DFT results

Within r²SCAN+rVV10, cubic NbO(100) on a tetragonal TeO2(101) substrate (remark: this method failed a lab check: work of separation) is found to have a work of separation of 3.42 J/m².

Fm-3m Au(111) on R-3m YOF(0001) was studied in r²SCAN+rVV10 (remark: this method failed a lab check: work of separation), where its work of separation equals 0.456 J/m².